Calculated properties

At the rev-vdW-DF2 level, the reaction Ru(cymene)(chd)* → Ru(cyclo[CH2CHCHCHCHCH])(cymene)* + H* on Ru(0001) precovered with 5.7 NH per nm² (1.59 nm² cell, chd: 1,3-cyclohexadiene, cymene: p-cymene) shows a length of the breaking C-H bond in the transition state of 1.60 Å, a magnitude of the TS imaginary frequency with the slab atoms held fixed of 805 cm^-1, a net adsorbate charge at the transition state from Bader analysis of -0.20 e and an E_ZPE(TS) − E_ZPE(IS) of -0.21 eV.
At the rev-vdW-DF2 level, the surface reaction C2H4* + O* ⟶ CH2CH* + OH* on the Mo(110) slab shows a length of the breaking C-H bond in the transition state of 1.61 Å, a H···O distance in the TS geometry (bond making) of 1.26 Å, a magnitude of the TS imaginary frequency with the slab atoms held fixed of 1525 cm^-1, a net adsorbate charge at the transition state from Bader analysis of -1.71 e and an E_ZPE(TS) − E_ZPE(IS) of -0.14 eV.